| Crystal | System | Theory | Remark | Result |
|---|---|---|---|---|
| organosilicate glass (SiCOH) with two methyl groups to three Si (modelled as Si27C18O45H54) | reaction Si-CH3 + HF → Si-F + CH4 of one molecule with one Si-CH3 bond, at one 1.83 Å bond picked for a low transition state, with the attacked Si bonded to 3 O and 1 C, and the leaving C to 3 H and 1 Si at angles of 109°, 110° and 113° to the bond | PBE0-D3(BJ) on r2SCAN+rVV10 geometries | the glass is a bond-switching model | calculated gap of the cell at Γ (before the molecule comes) 7.91 eV; calculated gap of the cell at Γ (with the molecule beside it, before it reacts) 7.86 eV; calculated gap of the cell at Γ (at the transition state) 7.87 eV; calculated gap of the cell at Γ (in the product) 7.86 eV |
| amorphous Si$_{36}$N$_{22}$C$_{28}$H$_{54}$ (SiCN:H, [H] = 39 at.%) | reaction Si-H + H2 → Si-H + H2 of one molecule with one Si-H bond, for a single site chosen for its low-energy transition state, bond length 1.48 Å, the Si under attack bound to 1 H and 3 C and the departing H to 1 Si | PBE0-D3(BJ) on r2SCAN+rVV10 geometries | the glass is a bond-switching model | calculated gap of the cell at Γ (before the molecule comes) 5.67 eV; calculated gap of the cell at Γ (with the molecule beside it, before it reacts) 5.65 eV; calculated gap of the cell at Γ (in the product) 5.67 eV |
| Si$_{2}$N$_{2}$O in the amorphous state | reaction Si-N + HF → Si-F + H-N of one molecule with one Si-N bond, for cleavage of one 1.75 Å bond selected for a low transition-state energy, where the attacked Si has 4 N neighbors and the departing N has 3 Si neighbors, with angles of 115° and 154° to the bond at that N | PBE0-D3(BJ) on r2SCAN+rVV10 geometries | a learned potential made the glass | calculated gap of the cell at Γ (before the molecule comes) 5.91 eV; calculated gap of the cell at Γ (with the molecule beside it, before it reacts) 6.07 eV |
| Al$_{2}$O$_{3}$ in the amorphous state | reaction Al-O + H2 → Al-H + H-O of one molecule with one Al-O bond, for cleavage of one 1.72 Å bond selected for a low transition-state energy, where the attacked Al has 4 O neighbors and the departing O has 3 Al neighbors, with angles of 127° and 148° to the bond at that O | PBE0-D3(BJ) on r2SCAN+rVV10 geometries | a learned potential made the glass; the attacked bond doesn't fully break; a higher saddle may lie on the way | calculated gap of the cell at Γ (at the transition state) 5.74 eV |
| P-doped amorphous SiO2 (PSG) with eight Si atoms for every P atom (simulation cell Si$_{32}$P$_{4}$O$_{74}$) | reaction Si-O + H2O → Si-OH + H-O of one molecule with one Si-O bond, attack on Si bonded to 4 O, cleaving one typical 1.62 Å bond to O that bridges 2 Si at 137° | PBE0-D3(BJ) on r2SCAN+rVV10 geometries | the glass is a bond-switching model | calculated gap of the cell at Γ (before the molecule comes) 7.85 eV; calculated gap of the cell at Γ (with the molecule beside it, before it reacts) 7.42 eV; calculated gap of the cell at Γ (at the transition state) 7.85 eV; calculated gap of the cell at Γ (in the product) 7.74 eV |
| hydrogenated amorphous silicon nitride (SiN:H) with 20% H (modelled as Si44N62H26) | reaction Si-N + H2O → Si-OH + H-N of one molecule with one Si-N bond, at one 1.76 Å bond picked as typical, with the attacked Si bonded to 4 N, and the leaving N to 3 Si at angles of 120° and 122° to the bond | PBE0-D3(BJ) on r2SCAN+rVV10 geometries | the glass is a bond-switching model; the attacked bond doesn't fully break | calculated gap of the cell at Γ (at the transition state) 6.10 eV; calculated gap of the cell at Γ (in the product) 5.91 eV |